Computed values

Crystal	Symmetry	System	Theory	Remark	Result
Y2Nb3FeGe4	C222, orthorhombic	-	PET-OMat-S (machine-learned potential)	-	lowest q = 0 optical phonon frequency ν_opt (minus sign if imaginary) 90.50 cm^-1
CO2	Pnma	-	rVV10	doubtful: two programs disagree under rVV10	lowest q = 0 optical phonon frequency ν_opt (minus sign if imaginary) 46.46 cm^-1
CsAgCdS2	I-4m2, tetragonal	-	BLYP	-	lowest q = 0 optical phonon frequency ν_opt (minus sign if imaginary) 37.24 cm^-1
Ta2Ru4NiPt	P4/mmm	-	SevenNet-0 (machine-learned potential)	-	lowest q = 0 optical phonon frequency ν_opt (minus sign if imaginary) 57.94 cm^-1
Zr2Ti2Ge3	C2/m	-	PET-OMat-S (machine-learned potential)	-	lowest q = 0 optical phonon frequency ν_opt (minus sign if imaginary) 83.45 cm^-1
CaFeNiSi2	I-4m2, tetragonal	-	DFT (PBEsol)	-	lowest q = 0 optical phonon frequency ν_opt (minus sign if imaginary) 211.2 cm^-1
NbTiN	P4/nmm, tetragonal	-	DFT (PBEsol)	-	lowest q = 0 optical phonon frequency ν_opt (minus sign if imaginary) 136.5 cm^-1
C7H6N4S	P-1, triclinic	at a pressure of 1.5 GPa	PET-OMat-S+D3(BJ) (machine-learned potential)	-	lowest q = 0 optical phonon frequency ν_opt (minus sign if imaginary) 59.04 cm^-1
CaOsFeP2	I-4m2, tetragonal	-	DFT (PBEsol)	-	lowest q = 0 optical phonon frequency ν_opt (minus sign if imaginary) 169.3 cm^-1
WRe4Al	F-43m, cubic	-	DFT (PBEsol)	-	lowest q = 0 optical phonon frequency ν_opt (minus sign if imaginary) 64.83 cm^-1
NbCoGa	P-62m	-	SevenNet-0 (machine-learned potential)	doubtful: it relaxed to a cell whose proportions differ from the given one's by over 8%	lowest q = 0 optical phonon frequency ν_opt (minus sign if imaginary) 94.01 cm^-1
Zr4NiIrGe2Si2	Cm, monoclinic	-	PET-OMat-S (machine-learned potential)	-	lowest q = 0 optical phonon frequency ν_opt (minus sign if imaginary) 92.60 cm^-1
Co4AgRu5	P4/mmm	-	DFT (PBEsol)	-	lowest q = 0 optical phonon frequency ν_opt (minus sign if imaginary) 63.23 cm^-1
Y2Hf2Ni3	R-3m, rhombohedral	-	SevenNet-0 (machine-learned potential)	-	lowest q = 0 optical phonon frequency ν_opt (minus sign if imaginary) 76.94 cm^-1
Mg2YSbO6	R3, rhombohedral	-	DFT (PBEsol)	-	lowest q = 0 optical phonon frequency ν_opt (minus sign if imaginary) 172.3 cm^-1; average ε_∞ 3.819; isotropically averaged refractive index n(λ → ∞) 1.954; double refraction (n_e − n_o) -0.028
CCl3F3Si	C2/m	at 6 GPa	r2SCAN+D3(BJ)	-	lowest q = 0 optical phonon frequency ν_opt (minus sign if imaginary) -30.91 cm^-1
MnSiAl2	I4/mmm, tetragonal	-	DFT (PBEsol)	-	lowest q = 0 optical phonon frequency ν_opt (minus sign if imaginary) 192.6 cm^-1
Au2CuIn	P4/mmm, tetragonal	-	DFT (PBEsol)	-	lowest q = 0 optical phonon frequency ν_opt (minus sign if imaginary) 59.22 cm^-1
Mo5W4Al	P4/mmm, tetragonal	-	hybrid DFT (HSE06)	-	lowest q = 0 optical phonon frequency ν_opt (minus sign if imaginary) 47.10 cm^-1
MgCo2Cd	P4/mmm	-	DFT (PBEsol)	not the ground state	lowest q = 0 optical phonon frequency ν_opt (minus sign if imaginary) -31.34 cm^-1
SnF4	C2/c, monoclinic	at a pressure of 3 GPa	PET-OMat-S+D3(BJ) (machine-learned potential)	-	lowest q = 0 optical phonon frequency ν_opt (minus sign if imaginary) 115.2 cm^-1
MnZrF6	R-3, rhombohedral	-	PBEsol+U	doubtful: it relaxed to a cell whose proportions differ from the given one's by over 8%	lowest q = 0 optical phonon frequency ν_opt (minus sign if imaginary) 109.1 cm^-1
Hf2RuGe	P2_1/m, monoclinic	-	SevenNet-0 (machine-learned potential)	-	lowest q = 0 optical phonon frequency ν_opt (minus sign if imaginary) 50.95 cm^-1
LiCd3Ta2Pd18	I4mm	-	PET-OMAD-S (machine-learned potential)	-	lowest q = 0 optical phonon frequency ν_opt (minus sign if imaginary) 62.34 cm^-1
Ta4Pd	I4/m, tetragonal	-	EAM (force field)	-	lowest q = 0 optical phonon frequency ν_opt (minus sign if imaginary) 96.82 cm^-1
Nb2Ga3	Cmcm, orthorhombic	-	SevenNet-0 (machine-learned potential)	-	lowest q = 0 optical phonon frequency ν_opt (minus sign if imaginary) -41.07 cm^-1
KTmSe2	R-3m	-	SevenNet-l3i5 (machine-learned potential)	-	lowest q = 0 optical phonon frequency ν_opt (minus sign if imaginary) 81.64 cm^-1
ScTiTa2O8	P2, monoclinic	-	SevenNet-l3i5 (machine-learned potential)	-	lowest q = 0 optical phonon frequency ν_opt (minus sign if imaginary) 100.5 cm^-1
CrHfCN	R3m, rhombohedral	-	PET-OMat-S (machine-learned potential)	not the ground state	lowest q = 0 optical phonon frequency ν_opt (minus sign if imaginary) 140.7 cm^-1
RbKNaSb	P-3m1	-	PET-MAD-S 1.6+D3(BJ) (machine-learned potential)	-	lowest q = 0 optical phonon frequency ν_opt (minus sign if imaginary) 40.50 cm^-1
LiY2RuO6	P2_1/c, monoclinic	-	MACE-MPA-0 (machine-learned potential)	-	lowest q = 0 optical phonon frequency ν_opt (minus sign if imaginary) 71.63 cm^-1
In2Ga3Al2Sb7	R3m, rhombohedral	-	PET-OMat-S (machine-learned potential)	-	lowest q = 0 optical phonon frequency ν_opt (minus sign if imaginary) 22.31 cm^-1